[r2SCAN] O vacancy near the interface of amorphous Al2O3 on bixbyite In2O3(001), 7.3 Å into the bixbyite In2O3 from interface 1 (remark: one site in one model; one charge is only metastable; the same calculation in HSE06 missed its lab check): position of the +2/+1 defect level above the bixbyite In2O3 valence band maximum = 1.89 eV, position of the +1/0 defect level above the bixbyite In2O3 valence band maximum = 1.94 eV